Formula & Symmetry & Case & Functional & Remark & Result \\
\hline
Co1 Ge1 S1 & P2$_{1}$/c & hole carriers & r2SCAN + SOC & The undoped crystal's own electrons and holes change the coefficient by 10 μV/K or more up to 10¹⁸ per cm³ at 300 K, up to 10²⁰ at 600 K and up to 10²⁰ at 900 K, and the second set's often at heavier doping and lower temperature too. Those values hang on the gap, and on giving electrons and holes the same relaxation time. r2SCAN usually makes a gap too narrow. HSE06 gives these bands a gap of 0.39 eV & Seebeck coefficient at 300 K and a carrier concentration of 1e+18 cm⁻³ 318 μV K⁻¹; Seebeck coefficient at 300 K and a carrier concentration of 1e+19 cm⁻³ 326 μV K⁻¹; Seebeck coefficient at 300 K and a carrier concentration of 1e+20 cm⁻³ 160 μV K⁻¹; Seebeck coefficient at 300 K and a carrier concentration of 1e+21 cm⁻³ 54 μV K⁻¹ \\
Ba1 Ca1 Te4 & P4/nbm & hole carriers & r2SCAN + SOC & The undoped crystal's own electrons and holes change the coefficient by 10 μV/K or more up to 10¹⁹ per cm³ at 600 K and up to 10¹⁹ at 900 K, and the second set's often at heavier doping and lower temperature too. Those values, of which some even have their sign reversed, hang on the gap, and on giving electrons and holes the same relaxation time. r2SCAN usually makes a gap too narrow. HSE06 gives these bands a gap of 0.80 eV & Seebeck coefficient at 300 K and a carrier concentration of 1e+18 cm⁻³ 405 μV K⁻¹; Seebeck coefficient at 300 K and a carrier concentration of 1e+19 cm⁻³ 215 μV K⁻¹; Seebeck coefficient at 300 K and a carrier concentration of 1e+20 cm⁻³ 74 μV K⁻¹ \\
NaBS$_{2}$ (sodium metathioborate) & R$\bar{3}$c & hole carriers & r2SCAN + SOC & - & Seebeck coefficient at 300 K and a carrier concentration of 1e+18 cm⁻³ 507 μV K⁻¹; Seebeck coefficient at 300 K and a carrier concentration of 1e+19 cm⁻³ 312 μV K⁻¹; Seebeck coefficient at 300 K and a carrier concentration of 1e+20 cm⁻³ 145 μV K⁻¹; Seebeck coefficient at 300 K and a carrier concentration of 1e+21 cm⁻³ 51 μV K⁻¹ \\
Sr2InTaO6 & P21/c & holes & HSE06 + SOC & - & Seebeck coefficient at 300 K and a carrier concentration of 1e+18 cm⁻³ 745 μV K⁻¹; Seebeck coefficient at 300 K and a carrier concentration of 1e+19 cm⁻³ 547 μV K⁻¹; Seebeck coefficient at 300 K and a carrier concentration of 1e+20 cm⁻³ 352 μV K⁻¹; Seebeck coefficient at 300 K and a carrier concentration of 1e+21 cm⁻³ 168 μV K⁻¹ \\
S1 Sr3 Te2 & P$\bar{3}$m1 & electron transport & r2SCAN + SOC & - & Seebeck coefficient at 300 K and a carrier concentration of 1e+18 cm⁻³ -489 μV K⁻¹; Seebeck coefficient at 300 K and a carrier concentration of 1e+19 cm⁻³ -294 μV K⁻¹; Seebeck coefficient at 300 K and a carrier concentration of 1e+20 cm⁻³ -120 μV K⁻¹; Seebeck coefficient at 300 K and a carrier concentration of 1e+21 cm⁻³ -30 μV K⁻¹ \\
Mg1 Nb4 O10 & P1 & hole carriers & r2SCAN + SOC & The undoped crystal's own electrons and holes change the coefficient by 10 μV/K or more up to 10¹⁹ per cm³ at 600 K and up to 10²⁰ at 900 K, and the second set's often at heavier doping and lower temperature too. Those values, of which some even have their sign reversed, hang on the gap, and on giving electrons and holes the same relaxation time. r2SCAN usually makes a gap too narrow. HSE06 gives these bands a gap of 1.26 eV & Seebeck coefficient at 300 K and a carrier concentration of 1e+18 cm⁻³ 692 μV K⁻¹; Seebeck coefficient at 300 K and a carrier concentration of 1e+19 cm⁻³ 494 μV K⁻¹; Seebeck coefficient at 300 K and a carrier concentration of 1e+20 cm⁻³ 299 μV K⁻¹; Seebeck coefficient at 300 K and a carrier concentration of 1e+21 cm⁻³ 120 μV K⁻¹ \\
Li8TaNb7O24 & R3 & electrons & r2SCAN + SOC & - & Seebeck coefficient at 300 K and a carrier concentration of 1e+18 cm⁻³ -722 μV K⁻¹; Seebeck coefficient at 300 K and a carrier concentration of 1e+19 cm⁻³ -524 μV K⁻¹; Seebeck coefficient at 300 K and a carrier concentration of 1e+20 cm⁻³ -330 μV K⁻¹; Seebeck coefficient at 300 K and a carrier concentration of 1e+21 cm⁻³ -158 μV K⁻¹ \\
Bi1 In1 Se3 & Cmc2$_{1}$ & hole carriers & HSE06 + SOC & - & Seebeck coefficient at 300 K and a carrier concentration of 1e+18 cm⁻³ 469 μV K⁻¹; Seebeck coefficient at 300 K and a carrier concentration of 1e+19 cm⁻³ 284 μV K⁻¹; Seebeck coefficient at 300 K and a carrier concentration of 1e+20 cm⁻³ 159 μV K⁻¹; Seebeck coefficient at 300 K and a carrier concentration of 1e+21 cm⁻³ 54 μV K⁻¹ \\
Ag3 Bi3 Se8 Sn1 & R$\bar{3}$m & electron transport & r2SCAN + SOC & The undoped crystal's own electrons and holes change the coefficient by 10 μV/K or more up to 10¹⁹ per cm³ at 300 K, up to 10²⁰ at 600 K and up to 10²⁰ at 900 K, and the second set's often at heavier doping and lower temperature too. Those values, of which some even have their sign reversed, hang on the gap, and on giving electrons and holes the same relaxation time. r2SCAN usually makes a gap too narrow. HSE06 gives these bands a gap of 0.45 eV & Seebeck coefficient at 300 K and a carrier concentration of 1e+18 cm⁻³ 81 μV K⁻¹; Seebeck coefficient at 300 K and a carrier concentration of 1e+19 cm⁻³ -143 μV K⁻¹; Seebeck coefficient at 300 K and a carrier concentration of 1e+20 cm⁻³ -70 μV K⁻¹; Seebeck coefficient at 300 K and a carrier concentration of 1e+21 cm⁻³ -28 μV K⁻¹ \\
BaCl$_{2}$·H$_{2}$O & Pnma & hole carriers & r2SCAN + SOC & - & Seebeck coefficient at 300 K and a carrier concentration of 1e+18 cm⁻³ 597 μV K⁻¹; Seebeck coefficient at 300 K and a carrier concentration of 1e+19 cm⁻³ 400 μV K⁻¹; Seebeck coefficient at 300 K and a carrier concentration of 1e+20 cm⁻³ 216 μV K⁻¹; Seebeck coefficient at 300 K and a carrier concentration of 1e+21 cm⁻³ 90 μV K⁻¹ \\
rock-salt yttrium arsenide & Fm$\bar{3}$m & electron transport & r2SCAN + SOC & The undoped crystal's own electrons and holes change the coefficient by 10 μV/K or more up to 10²⁰ per cm³ at 300 K, up to 10²⁰ at 600 K and up to 10²¹ at 900 K, and the second set's often at heavier doping and lower temperature too. Those values hang on the overlap, and on giving electrons and holes the same relaxation time. r2SCAN can close a real gap. HSE06 gives these bands no gap & Seebeck coefficient at 300 K and a carrier concentration of 1e+18 cm⁻³ -10 μV K⁻¹; Seebeck coefficient at 300 K and a carrier concentration of 1e+19 cm⁻³ -10 μV K⁻¹; Seebeck coefficient at 300 K and a carrier concentration of 1e+20 cm⁻³ -12 μV K⁻¹; Seebeck coefficient at 300 K and a carrier concentration of 1e+21 cm⁻³ -15 μV K⁻¹ \\
Al2 Mg1 Se4 & R$\bar{3}$m & hole carriers & HSE06 + SOC & - & Seebeck coefficient at 300 K and a carrier concentration of 1e+18 cm⁻³ 496 μV K⁻¹; Seebeck coefficient at 300 K and a carrier concentration of 1e+19 cm⁻³ 299 μV K⁻¹; Seebeck coefficient at 300 K and a carrier concentration of 1e+20 cm⁻³ 115 μV K⁻¹; Seebeck coefficient at 300 K and a carrier concentration of 1e+21 cm⁻³ 55 μV K⁻¹ \\
O8 Sn1 Ti3 & Immm & electron transport & r2SCAN + SOC & - & Seebeck coefficient at 300 K and a carrier concentration of 1e+18 cm⁻³ -558 μV K⁻¹; Seebeck coefficient at 300 K and a carrier concentration of 1e+19 cm⁻³ -363 μV K⁻¹; Seebeck coefficient at 300 K and a carrier concentration of 1e+20 cm⁻³ -189 μV K⁻¹; Seebeck coefficient at 300 K and a carrier concentration of 1e+21 cm⁻³ -69 μV K⁻¹ \\
Ba3 Ca1 Sr2 Te6 & C2/m & electron transport & r2SCAN + SOC & - & Seebeck coefficient at 300 K and a carrier concentration of 1e+18 cm⁻³ -486 μV K⁻¹; Seebeck coefficient at 300 K and a carrier concentration of 1e+19 cm⁻³ -291 μV K⁻¹; Seebeck coefficient at 300 K and a carrier concentration of 1e+20 cm⁻³ -119 μV K⁻¹; Seebeck coefficient at 300 K and a carrier concentration of 1e+21 cm⁻³ -29 μV K⁻¹ \\
Cu2 Hg1 O4 & I4$_{1}$/a & electron transport & r2SCAN + SOC & The undoped crystal's own electrons and holes change the coefficient by 10 μV/K or more up to 10¹⁹ per cm³ at 600 K and up to 10²⁰ at 900 K, and the second set's often at heavier doping and lower temperature too. Those values hang on the gap, and on giving electrons and holes the same relaxation time. r2SCAN usually makes a gap too narrow. HSE06 gives these bands a gap of 1.58 eV & Seebeck coefficient at 300 K and a carrier concentration of 1e+18 cm⁻³ -592 μV K⁻¹; Seebeck coefficient at 300 K and a carrier concentration of 1e+19 cm⁻³ -395 μV K⁻¹; Seebeck coefficient at 300 K and a carrier concentration of 1e+20 cm⁻³ -208 μV K⁻¹; Seebeck coefficient at 300 K and a carrier concentration of 1e+21 cm⁻³ -63 μV K⁻¹ \\
AsOF & Cc & holes & r2SCAN + SOC & - & Seebeck coefficient at 300 K and a carrier concentration of 1e+18 cm⁻³ 665 μV K⁻¹; Seebeck coefficient at 300 K and a carrier concentration of 1e+19 cm⁻³ 467 μV K⁻¹; Seebeck coefficient at 300 K and a carrier concentration of 1e+20 cm⁻³ 270 μV K⁻¹; Seebeck coefficient at 300 K and a carrier concentration of 1e+21 cm⁻³ 87 μV K⁻¹ \\
S2 Se1 Sn3 & P$\bar{3}$m1 & electron transport & r2SCAN + SOC & The undoped crystal's own electrons and holes change the coefficient by 10 μV/K or more up to 10¹⁸ per cm³ at 300 K, up to 10¹⁹ at 600 K and up to 10²⁰ at 900 K, and the second set's often at heavier doping and lower temperature too. Those values hang on the gap, and on giving electrons and holes the same relaxation time. r2SCAN usually makes a gap too narrow. HSE06 gives these bands a gap of 0.17 eV & Seebeck coefficient at 300 K and a carrier concentration of 1e+18 cm⁻³ -191 μV K⁻¹; Seebeck coefficient at 300 K and a carrier concentration of 1e+19 cm⁻³ -265 μV K⁻¹; Seebeck coefficient at 300 K and a carrier concentration of 1e+20 cm⁻³ -97 μV K⁻¹; Seebeck coefficient at 300 K and a carrier concentration of 1e+21 cm⁻³ -26 μV K⁻¹ \\
In2 S3 Se1 Zn1 & P1 & hole carriers & r2SCAN + SOC & - & Seebeck coefficient at 300 K and a carrier concentration of 1e+18 cm⁻³ 493 μV K⁻¹; Seebeck coefficient at 300 K and a carrier concentration of 1e+19 cm⁻³ 301 μV K⁻¹; Seebeck coefficient at 300 K and a carrier concentration of 1e+20 cm⁻³ 144 μV K⁻¹; Seebeck coefficient at 300 K and a carrier concentration of 1e+21 cm⁻³ 67 μV K⁻¹ \\
CaB$_{6}$ (calcium hexaboride) & Pm$\bar{3}$m & electron transport & HSE06 + SOC & - & Seebeck coefficient at 300 K and a carrier concentration of 1e+18 cm⁻³ -425 μV K⁻¹; Seebeck coefficient at 300 K and a carrier concentration of 1e+19 cm⁻³ -233 μV K⁻¹; Seebeck coefficient at 300 K and a carrier concentration of 1e+20 cm⁻³ -79 μV K⁻¹ \\
Cl1 Mo1 O4 Tb1 & C2/m & electron transport & HSE06 & - & Seebeck coefficient at 300 K and a carrier concentration of 1e+18 cm⁻³ -533 μV K⁻¹; Seebeck coefficient at 300 K and a carrier concentration of 1e+19 cm⁻³ -336 μV K⁻¹; Seebeck coefficient at 300 K and a carrier concentration of 1e+20 cm⁻³ -154 μV K⁻¹; Seebeck coefficient at 300 K and a carrier concentration of 1e+21 cm⁻³ -39 μV K⁻¹ \\
Mg2ZnMoO6 & R3 & holes & HSE06 + SOC & - & Seebeck coefficient at 300 K and a carrier concentration of 1e+18 cm⁻³ 673 μV K⁻¹; Seebeck coefficient at 300 K and a carrier concentration of 1e+19 cm⁻³ 475 μV K⁻¹; Seebeck coefficient at 300 K and a carrier concentration of 1e+20 cm⁻³ 284 μV K⁻¹; Seebeck coefficient at 300 K and a carrier concentration of 1e+21 cm⁻³ 119 μV K⁻¹ \\
Mg$_{2}$C$_{3}$ (magnesium sesquicarbide) & C2/m & hole carriers & HSE06 + SOC & - & Seebeck coefficient at 300 K and a carrier concentration of 1e+18 cm⁻³ 579 μV K⁻¹; Seebeck coefficient at 300 K and a carrier concentration of 1e+19 cm⁻³ 381 μV K⁻¹; Seebeck coefficient at 300 K and a carrier concentration of 1e+20 cm⁻³ 190 μV K⁻¹; Seebeck coefficient at 300 K and a carrier concentration of 1e+21 cm⁻³ 100 μV K⁻¹ \\
beta-erbium disilicate & - & hole carriers & HSE06 & - & Seebeck coefficient at 300 K and a carrier concentration of 1e+18 cm⁻³ 687 μV K⁻¹; Seebeck coefficient at 300 K and a carrier concentration of 1e+19 cm⁻³ 489 μV K⁻¹; Seebeck coefficient at 300 K and a carrier concentration of 1e+20 cm⁻³ 295 μV K⁻¹; Seebeck coefficient at 300 K and a carrier concentration of 1e+21 cm⁻³ 126 μV K⁻¹ \\
andalusite-type Al$_{2}$GeO$_{5}$ & - & hole carriers & r2SCAN + SOC & - & Seebeck coefficient at 300 K and a carrier concentration of 1e+18 cm⁻³ 664 μV K⁻¹; Seebeck coefficient at 300 K and a carrier concentration of 1e+19 cm⁻³ 466 μV K⁻¹; Seebeck coefficient at 300 K and a carrier concentration of 1e+20 cm⁻³ 272 μV K⁻¹; Seebeck coefficient at 300 K and a carrier concentration of 1e+21 cm⁻³ 110 μV K⁻¹ \\
Ag1 Ca1 F6 Ga1 & P$\bar{3}$1c & hole carriers & r2SCAN + SOC & The holes are so heavy that they may hop rather than move in bands, which the calculation assumes & Seebeck coefficient at 300 K and a carrier concentration of 1e+18 cm⁻³ 802 μV K⁻¹; Seebeck coefficient at 300 K and a carrier concentration of 1e+19 cm⁻³ 604 μV K⁻¹; Seebeck coefficient at 300 K and a carrier concentration of 1e+20 cm⁻³ 405 μV K⁻¹; Seebeck coefficient at 300 K and a carrier concentration of 1e+21 cm⁻³ 206 μV K⁻¹ \\
F1 Mo2 O7 Sc1 & P2/c & electron transport & r2SCAN + SOC & - & Seebeck coefficient at 300 K and a carrier concentration of 1e+18 cm⁻³ -608 μV K⁻¹; Seebeck coefficient at 300 K and a carrier concentration of 1e+19 cm⁻³ -410 μV K⁻¹; Seebeck coefficient at 300 K and a carrier concentration of 1e+20 cm⁻³ -213 μV K⁻¹; Seebeck coefficient at 300 K and a carrier concentration of 1e+21 cm⁻³ -43 μV K⁻¹ \\
Ti3Pd4Sb4 & I-42m & electrons & r2SCAN + SOC & The undoped crystal's own electrons and holes change the coefficient by 10 μV/K or more up to 10¹⁸ per cm³ at 600 K and up to 10²⁰ at 900 K, and the second set's often at heavier doping and lower temperature too. Those values, of which some even have their sign reversed, hang on the gap, and on giving electrons and holes the same relaxation time & Seebeck coefficient at 300 K and a carrier concentration of 1e+18 cm⁻³ -623 μV K⁻¹; Seebeck coefficient at 300 K and a carrier concentration of 1e+19 cm⁻³ -426 μV K⁻¹; Seebeck coefficient at 300 K and a carrier concentration of 1e+20 cm⁻³ -239 μV K⁻¹; Seebeck coefficient at 300 K and a carrier concentration of 1e+21 cm⁻³ -96 μV K⁻¹ \\
Pd2 Sb1 Y1 & Fm$\bar{3}$m & electron transport & r2SCAN + SOC & The undoped crystal's own electrons and holes change the coefficient by 10 μV/K or more up to 10²¹ per cm³ at 300 K, up to 10²¹ at 600 K and up to 10²¹ at 900 K, and the second set's often at heavier doping and lower temperature too. Those values hang on the overlap, and on giving electrons and holes the same relaxation time. HSE06 gives these bands no gap & Seebeck coefficient at 300 K and a carrier concentration of 1e+18 cm⁻³ -6 μV K⁻¹; Seebeck coefficient at 300 K and a carrier concentration of 1e+19 cm⁻³ -6 μV K⁻¹; Seebeck coefficient at 300 K and a carrier concentration of 1e+20 cm⁻³ -5 μV K⁻¹; Seebeck coefficient at 300 K and a carrier concentration of 1e+21 cm⁻³ -4 μV K⁻¹ \\
Be1 Hg3 Te4 & P$\bar{4}$3m & electron transport & r2SCAN + SOC & The undoped crystal's own electrons and holes change the coefficient by 10 μV/K or more up to 10¹⁸ per cm³ at 600 K and up to 10¹⁸ at 900 K, and the second set's often at heavier doping and lower temperature too. Those values hang on the gap, and on giving electrons and holes the same relaxation time. r2SCAN usually makes a gap too narrow. HSE06 gives these bands a gap of 0.63 eV & Seebeck coefficient at 300 K and a carrier concentration of 1e+18 cm⁻³ -120 μV K⁻¹; Seebeck coefficient at 300 K and a carrier concentration of 1e+19 cm⁻³ -43 μV K⁻¹ \\
Ga2S3 & I41md & electrons & r2SCAN + SOC & - & Seebeck coefficient at 300 K and a carrier concentration of 1e+18 cm⁻³ -546 μV K⁻¹; Seebeck coefficient at 300 K and a carrier concentration of 1e+19 cm⁻³ -350 μV K⁻¹; Seebeck coefficient at 300 K and a carrier concentration of 1e+20 cm⁻³ -166 μV K⁻¹; Seebeck coefficient at 300 K and a carrier concentration of 1e+21 cm⁻³ -51 μV K⁻¹ \\
S2 Sn1 Sr2 Te2 & P2$_{1}$/m & electron transport & r2SCAN + SOC & The undoped crystal's own electrons and holes change the coefficient by 10 μV/K or more up to 10¹⁸ per cm³ at 600 K and up to 10¹⁹ at 900 K, and the second set's often at heavier doping and lower temperature too. Those values hang on the gap, and on giving electrons and holes the same relaxation time. r2SCAN usually makes a gap too narrow. HSE06 gives these bands a gap of 0.87 eV & Seebeck coefficient at 300 K and a carrier concentration of 1e+18 cm⁻³ -426 μV K⁻¹; Seebeck coefficient at 300 K and a carrier concentration of 1e+19 cm⁻³ -234 μV K⁻¹; Seebeck coefficient at 300 K and a carrier concentration of 1e+20 cm⁻³ -82 μV K⁻¹; Seebeck coefficient at 300 K and a carrier concentration of 1e+21 cm⁻³ -28 μV K⁻¹ \\
S3 Se1 W2 & P$\bar{6}$m2 & hole carriers & HSE06 + SOC & - & Seebeck coefficient at 300 K and a carrier concentration of 1e+18 cm⁻³ 411 μV K⁻¹; Seebeck coefficient at 300 K and a carrier concentration of 1e+19 cm⁻³ 213 μV K⁻¹; Seebeck coefficient at 300 K and a carrier concentration of 1e+20 cm⁻³ 50 μV K⁻¹ \\